Computed values

* Fr3Cu2Br7 (I4/mmm): r²SCAN+rVV10 electrons per atom (filled shells, Cu 3d) 9.5, band centre from the Fermi level (filled shells, Cu 3d) -2.11 eV, electrons per atom (filled shells, Br 4p) 5.6, band centre from the Fermi level (filled shells, Br 4p) -1.94 eV